Simulation summary

MgAg2SiS4 [I-4] / DFT-HSE06 / mean electron mass: 0.25 electron masses